Calculated properties

formula & case & method & remark & result \\
\hline
α-cristobalite SiO2(101) with 4.9 F per nm² & etch step (*O)SiF3 + H2O(g) → *OH + SiF3(OH)(g) (H2O breaking the last Si-O back bond; once the site has reacted with 2 HF), 1.63 nm² cell & r²SCAN+rVV10 & - & Si-O distance at the transition state (a bond that the reaction forms) 1.73 Å; O-H distance at the transition state (a bond that the reaction forms) 1.26 Å; scissile O–H bond length in the transition structure 1.17 Å; scissile Si–O bond length in the transition structure 1.95 Å; lower bound on the imaginary frequency of the transition state 1004 1/cm \\
silicon (100) surface in the 2×1 reconstruction with one fluorine atom at each end of every dimer & etch step (*Si)SiF3 + H2O(g) → *SiH + SiF3(OH)(g) (H2O breaking the last Si-Si back bond; once the site has reacted with 2 F2), 1.18 nm² supercell & r²SCAN+rVV10 & the saddle covers only a later part of the step & Si-O distance at the transition state (a bond that the reaction forms) 1.70 Å; Si-H distance at the transition state (a bond that the reaction forms) 2.62 Å; scissile O–H bond length in the transition structure 1.01 Å; scissile Si–Si bond length in the transition-state geometry 4.11 Å; lower bound on the imaginary frequency of the transition state 502 1/cm \\